DFT results

With r2SCAN+D3(BJ)-ATM, we obtain for a sheet of ZrGeSeTe3 (Cmc21) (2 layers) a CBM depth below vacuum of 3.97 eV. With EV93, we obtain for a 2D slab of AlSiTe (R-3m) (1 layer) a CBM depth below vacuum of 2.78 eV. With DFT-r2SCAN, we obtain for a sheet of InAlSe3 (remark: doubtful) a CBM depth below vacuum of 5.01 eV. Calculations on the YMoN<sub>3</sub> (100) surface (Ama2) (7.4 Å film) with DFT-PBEsol yield a CBM depth below vacuum of 2.79 eV. Calculations on the Cd<sub>3</sub>Zn<sub>2</sub>Se<sub>2</sub>Te<sub>3</sub> (100) surface (Imm2) (6.5 Å film) with HSE12s yield a CBM depth below vacuum of 3.62 eV. With DFT-PBEsol, we obtain for the Ag<sub>2</sub>GeSTe<sub>2</sub> (100) surface (Cmc2<sub>1</sub>) (19.5 Å film) a CBM depth below vacuum of 4.62 eV. With HISS+SOC, we obtain for the Cs<sub>2</sub>Zn<sub>2</sub>STe<sub>2</sub> (110) surface (C2/m) (8.2 Å film) a CBM depth below vacuum of 1.27 eV. Calculations on the (010) surface of CdGeN2 (Pna21) (13.7 Å film) with HSEsol+SOC yield a CBM depth below vacuum of 4.32 eV.